Computed values

Q: What does r2SCAN give for the (110) Cu₂SnS₃ surface (#36) (11.4 Å thin film)?
A: The surface formation energy is 0.47 J/m².

Task: estimate the LDA result for the (101̄0) Sc₄RhPt₂Zn surface (#166) (6.6 Å thin film) (remark: doubtful: it includes the strain energy of another functional's geometry).
Answer: surface formation energy 1.89 J/m²

Q: What does SG4 give for the (100) gamma-TeO₂ surface (#19) (10.7 Å thin film) (remark: doubtful: it includes the strain energy of another functional's geometry)?
A: The surface formation energy is 0.51 J/m².

Q: What does HSEsol give for the (110) SrCuGe surface (#109) (6.1 Å thin film) (remark: doubtful: it includes the strain energy of another functional's geometry)?
A: The surface formation energy is 0.90 J/m².

Q: What does HSE06 give for the (100) RhPt₂B surface (#59) (5.6 Å thin film) (remark: doubtful: it includes the strain energy of another functional's geometry)?
A: The surface formation energy is 1.89 J/m².

Task: estimate the HSE06 result for the (112̄0) Hf₄BiAsP₂ surface (#187) (3.7 Å thin film) (remark: doubtful: it includes the strain energy of another functional's geometry).
Answer: surface formation energy 1.15 J/m²

Task: estimate the r²SCAN+SOC result for the (11-20) surface of RbCeSe2 (R-3m) (4.3 Å film) (remark: doubtful: it includes the strain energy of another functional's geometry).
Answer: surface formation energy 0.50 J/m²

Q: What does MACE-MPA-0 (machine-learned potential) give for the (100) surface of SrCaTi2O6 (I-42m) (10.8 Å film)?
A: The surface formation energy is 0.84 J/m².

Q: What does HSE06 give for the (110) Cd₂OS surface (#36) (10.5 Å thin film) (remark: doubtful: the cells may differ in a second way, such as a distortion that only some of them made, so their differences needn't come from the stated change)?
A: The surface formation energy is 0.52 J/m².

Q: What does HSE06 give for the (010) ScPdAu₄ surface (#12) (17.3 Å thin film) (remark: doubtful: it includes the strain energy of another functional's geometry)?
A: The surface formation energy is 1.15 J/m².

Task: estimate the r²SCAN+D3(BJ)-ATM result for the (110) CaScHf₂N₄ surface (#74) (11.4 Å thin film).
Answer: surface formation energy 1.49 J/m²

Task: estimate the r²SCAN+D3(BJ)-ATM result for the (001) surface of CdHfF6 (Fm-3m) (8.4 Å film).
Answer: surface formation energy 0.35 J/m²